Computed values

At the HSEsol level, La2MgSiO6 (R-3) shows a net magnetic moment of 0.00 μB/atom.
According to DFT-HSE06, Sr2Pb6La4V5S22 (P-1) has a calculated band gap of 1.34 eV.
According to DFT-r2SCAN, rhombohedral KSc₂HfTaN₅ (R3m, no. 160) has a volume of 12.4 Å³/atom.
According to DFT-r2SCAN, orthorhombic platinum lead telluride (Pt₂PbTe) (Pmmn, no. 59) has a density of 13.63 g/cm³, a cohesive energy of 4.38 eV/atom and a states at Fermi level of 0.455 per eV per atom.